{"compound": "Co12Hf2Si7", "space_group": "P-6, #174", "system": "Co-site Pt (4-fold site), 1/24 substitution", "method": "r²SCAN", "energy of substitution [eV]": -0.31}
{"compound": "Al3Ga2ScN6", "space_group": "P3m1, #156", "system": "N-site P (site 4 of 6), 1/18 substitution", "method": "OFR2", "remark": "doubtful: it includes the strain energy of another functional's geometry", "energy of substitution [eV]": 2.82}
{"compound": "Nb3WMo4", "space_group": "P4/mmm", "system": "Ti substituting for W, 1 in 4", "method": "TM", "remark": "doubtful: it includes the strain energy of another functional's geometry", "energy of substitution [eV]": -0.16}
{"compound": "In4NAs3", "space_group": "Amm2", "system": "Ge substituting for As (site 1 of 2), 1 in 12", "method": "HSE", "energy of substitution [eV]": 1.53}